Computed values

## hexagonal SrNiO3 in P63/mmc
r2SCAN+U results
density: 5.44 g/cm³
energy above competing phases: 17 meV/atom

## rhombohedral Ti3Al2C2 in R-3m, nonmagnetic calculation
r2SCAN results
density: 4.01 g/cm³
cohesive energy: 5.94 eV/atom
states at Fermi level: 0.219 per eV per atom

## NiIrGe2 in Pmn21
r2SCAN+rVV10 results
density: 11.39 g/cm³
energy above competing phases: -21 meV/atom
cohesive energy: 5.50 eV/atom
states at Fermi level: 0.16 per eV per atom

## monoclinic Ta4Se9 in Cm
r2SCAN+rVV10 results
density: 7.04 g/cm³
cohesive energy: 5.19 eV/atom
states at Fermi level: 0.564 per eV per atom

## cubic ScV2Al20 in Fd-3m
r2SCAN results
density: 3.10 g/cm³
energy above competing phases: 17 meV/atom
cohesive energy: 3.89 eV/atom
states at Fermi level: 0.33 per eV per atom

## rhombohedral Ga2TeSe in R3m
r2SCAN results
density: 5.00 g/cm³
energy above competing phases: 35 meV/atom
cohesive energy: 3.15 eV/atom

## tetragonal Zn4PtO5 in P42/mmc
r2SCAN results
density: 7.40 g/cm³
energy above competing phases: 45 meV/atom
cohesive energy: 3.95 eV/atom

## trigonal KMg3ScSb4O15 in P-3
r2SCAN results
density: 5.02 g/cm³
energy above competing phases: 46 meV/atom
cohesive energy: 4.80 eV/atom

## orthorhombic CsLu2CuTeSe3 in Cmcm
r2SCAN+rVV10 results
density: 6.92 g/cm³
energy above competing phases: 82 meV/atom
cohesive energy: 4.63 eV/atom

## rhombohedral Ga31BiAs8P24 in R3m
r2SCANh results
density: 4.57 g/cm³

## monoclinic Tl4TiS4 in P21/c
r2SCAN+rVV10 results
density: 6.59 g/cm³
energy above competing phases: -25 meV/atom
cohesive energy: 3.79 eV/atom

## monoclinic Sr3V2O7(O2) in Cm
r2SCAN results
density: 4.55 g/cm³
energy above competing phases: 78 meV/atom
cohesive energy: 5.70 eV/atom